Compound	Case	Theory	Remark	Result
one N<sub>2</sub> molecule on free-standing monolayer 1H-MoS<sub>2</sub> with a through-sheet S divacancy formed by the nearest top and bottom S vacancies	physisorbed configuration	r2SCAN+rVV10	the molecule can also react with the sheet	distance d<sub>CM</sub> along the surface normal from the sheet's mid-plane to the centre of mass 4.17 Å; lateral center-of-mass offset from the defect center 0.38 Å; tilt angle of the molecule with respect to the normal of the sheet 58 °; net molecular charge (Bader) -0.02 e; d<sub>min</sub>(N_mol–Mo_sheet) 4.18 Å; d<sub>min</sub>(N_mol–S_sheet) 3.74 Å
one H<sub>2</sub> molecule on free-standing pristine monolayer 1H-MoTe<sub>2</sub>	physisorbed configuration	r2SCAN+rVV10	-	distance d<sub>CM</sub> along the surface normal from the sheet's mid-plane to the centre of mass 5.42 Å; tilt angle of the molecule with respect to the normal of the sheet 8 °; net molecular charge (Bader) -0.01 e; d<sub>min</sub>(H_mol–Te_sheet) 3.74 Å; r(H-H) of the molecule 0.743 Å; max. atomic displacement (sheet) 0.00 Å
one CO molecule on free-standing graphene with a six-atom pore (one ring)	dissociated and chemically bound to the sheet	r2SCAN+rVV10	one such state, which may not be the lowest	distance d<sub>CM</sub> along the surface normal from the sheet's mid-plane to the centre of mass 0.00 Å; lateral center-of-mass offset from the defect center 0.85 Å; Bader charge of the molecule's atoms together -0.99 e; nearest guest–sheet C–C distance 1.46 Å; d<sub>min</sub>(O_mol–C_sheet) 1.45 Å; O-C distance between the molecule's formerly bonded atoms 2.977 Å